First-principles data

scalar-relativistic Hartree-Fock gives a single gas-phase pair of neutral Ar and Nb atoms (lowest electronic state found, relative to the separate atoms) (remark: not checked against measurements) an interaction potential at an internuclear distance of 0.25 Å of 8006.7 eV, an interaction potential at an internuclear distance of 0.3 Å of 5276.4 eV, an interaction potential at an internuclear distance of 0.35 Å of 3687.2 eV, an interaction potential at an internuclear distance of 0.4 Å of 2588.8 eV, an interaction potential at an internuclear distance of 0.45 Å of 1842.4 eV and an interaction potential at an internuclear distance of 0.5 Å of 1353.0 eV.
RPBE on r²SCAN+rVV10 geometries predicts that one lead atom on free-standing graphene with a double vacancy whose 4 edge atoms are replaced by nitrogen (remark: the same calculation in r2SCAN+rVV10 missed its lab check) has a depth of the deepest binding site below the free-atom energy (positive if bound) of 3.68 eV, an energy at the penetration transition state, referenced to the free atom of 1.00 eV, a ΔE_min (ref. adatom on pristine sheet) of -3.71 eV and a saddle-point energy for permeation through the sheet, relative to an adatom on the pristine sheet of 0.97 eV.